| compound | space group | system | functional | remark | result |
|---|---|---|---|---|---|
| gallium oxide | C2/m, #12 | monoclinic β-gallia structure with a > c > b and β = 104°, sheared along [011] on (100), all other stresses zero | DFT (r2SCAN) | - | shear component of the Cauchy stress at an imposed shear strain of 1.4% 1.25 GPa; shear component of the Cauchy stress at an imposed shear strain of 3.5% 3.10 GPa; shear component of the Cauchy stress at an imposed shear strain of 7% 6.17 GPa; shear component of the Cauchy stress at an imposed shear strain of 10.5% 9.28 GPa; shear component of the Cauchy stress at an imposed shear strain of 14% 12.3 GPa; shear component of the Cauchy stress at an imposed shear strain of 17.5% 15.1 GPa |
| interstitial hydrogen in amorphous gallium zinc oxide (Ga:Zn = 1:1) | - | charge state -1, H bonded to two Zn atoms (1.64 and 1.64 Å), closest O 2.59 Å away from H | DFT (r2SCAN) | a learned potential made the glass; this method's wavenumbers just missed their lab check | top harmonic frequency among the H vibrations 1854 cm⁻¹; H Bader charge -0.44 e |
| reaction GaH₂(AsH₃)(g) → GaH₂(g) + AsH₃(g) | - | - | CCSD(T)//ωB97X-D3(BJ) | not checked against measurements | bond dissociation energy (BDE) at 0 K 0.34 eV |
| gas-phase dissociative ionization e⁻ + SiH(OMe)3 → SiH(OMe)2 + OCH3⁺ (rearranged) + 2 e⁻ | - | - | ωB97M-V//ωB97X-D3(BJ) | not checked against measurements | thermochemical onset at 0 K 12.39 eV |
| loss of one O atom from adsorbed CHCO to the Rh(111) surface, leaving CHC* and O*, at a CH₃C precoverage of 6.0 per nm² | - | simulation cell of 1.01 nm² in the surface plane | rev-vdW-DF2 | - | dTS(C-O), breaking bond 1.90 Å; transition-state imaginary-mode wavenumber with immobile slab atoms, sign dropped 470 cm⁻¹; net adsorbate charge at the transition state from Bader analysis -1.01 e; zero-point energy correction to the forward activation energy -0.08 eV |
| Si(111) with an on-top H monolayer (one per top Si) in which Br replaces H at an areal density of 7.8 nm⁻² | - | recoil ejection of Br from the surface, PKA: outermost Br with 1 Br–Si bond to the surface, E_PKA = 4.803 eV, direction: outward normal, cell: 1.15 nm², temperature: 0 K, one trajectory | r2SCAN molecular dynamics | - | m(Br) within the atomic spheres at t = 16.26 fs 0.00 Bohr magnetons; m(Br) within the atomic spheres at t = 35.26 fs 0.00 Bohr magnetons; m(Br) within the atomic spheres at t = 54.24 fs 0.00 Bohr magnetons; m(Br) within the atomic spheres at t = 82.06 fs 0.29 Bohr magnetons; m(Br) within the atomic spheres at t = 117.83 fs 0.47 Bohr magnetons |
| (114)[11̄0] symmetric tilt GB of C11b WSi₂ with an interstitial B solute | - | site of lowest segregation energy, one solute atom per 0.82 nm² | DFT (r2SCAN) | - | solute-to-nearest-Si distance for the B solute 1.97 Å; solute-to-nearest-W distance for the B solute 2.25 Å; Bader charge of the B solute -1.74 e; B solute Voronoi volume 10.3 Å³ |
| amorphous phase of In-Ga-Zn-O with 4:1:1 cation stoichiometry | - | O atom (bonded to 1 In, 1 Ga and 1 Zn at 1.83 to 2.10 Å), defect-free quenched configuration #3 | HSE06 on r2SCAN geometries | such values missed their lab check; a learned potential made the glass | ¹⁷O C_Q 4.97 MHz |